DFT results

cubic CSi (F4̄3m, no. 216), H_i at the Si-terminated core of the 30° Shockley partial, Burgers vector 1/6⟨112⟩, line along ⟨110⟩, glide plane (111), core structure: glide set, with its core atoms paired along the line, one defect per 12.3 Å of line
functional: r2SCAN meta-GGA
remark: not checked against measurements
transition level above the bulk valence band (+1/-1, in the bulk): 1.30 eV

cubic Ge (Fd3̄m, no. 227), S replacing Ge at a full screw dislocation, Burgers vector 1/2⟨110⟩, line along ⟨110⟩, core structure: glide set, reconstructed with a double period, one defect per 16.1 Å of line
functional: r2SCAN meta-GGA
remark: not checked against measurements
transition level above the bulk valence band (+2/+1, in the bulk): 0.09 eV
transition level above the bulk valence band (+1/0, in the bulk): 0.31 eV

cubic AsB (F4̄3m, no. 216), O_As at the B core of the 90° Shockley partial dislocation, Burgers vector 1/6⟨112⟩, line along ⟨110⟩, glide plane (111), core structure: glide set, with the double-period reconstruction, one defect per 13.5 Å of line
functional: r2SCAN meta-GGA
remark: not checked against measurements
transition level above the bulk valence band (+1/0, in the bulk): 0.07 eV
transition level above the bulk valence band (0/-1, in the bulk): 0.67 eV

cubic AlSb (F4̄3m, no. 216), Cu_Al at the Sb core of the 30° Shockley partial dislocation, Burgers vector 1/6⟨112⟩, line along ⟨110⟩, glide plane (111), core structure: glide set, with its core atoms paired along the line, one defect per 17.5 Å of line
functional: r2SCAN meta-GGA
remark: not checked against measurements; includes the potential of a charged line, which depends on the cell
transition level above the bulk valence band (0/-1, at the core): 0.26 eV
transition level above the bulk valence band (-1/-2, at the core): 0.64 eV

cubic AsGa (F4̄3m, no. 216), Zn interstitial at the Ga core of the vacancy-type Frank partial, Burgers vector b = 1/3⟨111⟩, dislocation line ∥ ⟨110⟩, stacking fault plane (111), most stable core found, defect spacing along the line 16.0 Å
functional: r2SCAN meta-GGA
remark: not checked against measurements
transition level above the bulk valence band (+2/0, in the bulk): 0.55 eV

Si (Fd-3m), interstitial Ca at the perfect screw dislocation, Burgers vector 1/2⟨110⟩, line along ⟨110⟩, core structure: glide set, reconstructed with a double period, one defect per 15.4 Å of line
functional: r2SCAN meta-GGA
remark: not checked against measurements
transition level above the bulk valence band (+1/0, at the core): 0.43 eV
transition level above the bulk valence band (+2/+1, in the bulk): 0.57 eV

cubic AlP (F4̄3m, no. 216), F_i at the P-terminated core of the 30° Shockley partial, Burgers vector 1/6⟨112⟩, line along ⟨110⟩, glide plane (111), core structure: glide set, with its core atoms paired along the line, one defect per 15.5 Å of line
functional: r2SCAN meta-GGA
remark: not checked against measurements
transition level above the bulk valence band (+1/-1, in the bulk): 0.33 eV

hexagonal GaN (P6₃mc, no. 186), Zn substituting for Ga at an undissociated basal screw dislocation, Burgers vector 1/3⟨11-20⟩, line along ⟨11-20⟩, core structure: shuffle set, in the middle of a six-membered ring, one defect per 12.7 Å of line
functional: r2SCAN meta-GGA
remark: not checked against measurements
transition level above the bulk valence band (0/-1, at the core): 0.38 eV
transition level above the bulk valence band (0/-1, in the bulk): 0.18 eV

cubic GaP (F4̄3m, no. 216), Li_i at the P-terminated core of the 90° Shockley partial, Burgers vector 1/6⟨112⟩, line along ⟨110⟩, glide plane (111), core structure: glide set, with the double-period reconstruction, one defect per 15.4 Å of line
functional: HSE06 on r²SCAN geometries
remark: not checked against measurements; includes the potential of a charged line, which depends on the cell
transition level above the bulk valence band (+1/-1, at the core): 0.97 eV
transition level above the bulk valence band (-1/-2, at the core): 1.24 eV
transition level above the bulk valence band (-2/-3, at the core): 1.30 eV

cubic AlAs (F4̄3m, no. 216), Cu in an interstitial site at the Al core of the perfect 60° dislocation, Burgers vector 1/2⟨110⟩, line along ⟨110⟩, glide plane (111), core structure: glide set, with a 5/7 ring and a single period, one defect per 16.1 Å of line
functional: r2SCAN meta-GGA
remark: not checked against measurements
transition level above the bulk valence band (+1/-1, in the bulk): 1.80 eV

InP (F-43m), Fe on In's site at the In core of the 90° Shockley partial, Burgers vector 1/6⟨112⟩, line along ⟨110⟩, glide plane (111), core structure: glide set, with the double-period reconstruction, one defect per 16.7 Å of line
functional: r2SCAN meta-GGA
remark: not checked against measurements; includes the potential of a charged line, which depends on the cell
transition level above the bulk valence band (+1/0, at the core): 0.89 eV

cubic C (Fd3̄m, no. 227), Co_C at the 30° Shockley partial, Burgers vector 1/6⟨112⟩, line along ⟨110⟩, glide plane (111), core structure: glide set, with its core atoms paired along the line, one defect per 10.1 Å of line
functional: r2SCAN meta-GGA
remark: not checked against measurements
transition level above the bulk valence band (+1/0, at the core): 0.67 eV
transition level above the bulk valence band (0/-1, at the core): 2.15 eV
transition level above the bulk valence band (+1/0, in the bulk): 1.60 eV
transition level above the bulk valence band (0/-1, in the bulk): 2.96 eV
transition level above the bulk valence band (-1/-2, in the bulk): 4.20 eV

cubic TeZn (F4̄3m, no. 216), Na_Zn at the Te core of the 30° Shockley partial dislocation, Burgers vector 1/6⟨112⟩ on the (111) glide plane, line ∥ ⟨110⟩, lowest core energy found, defect spacing 17.3 Å along the line
functional: HSE06 on r²SCAN geometries
remark: not checked against measurements; includes the potential of a charged line, which depends on the cell
transition level above the bulk valence band (+1/-1, at the core): 1.18 eV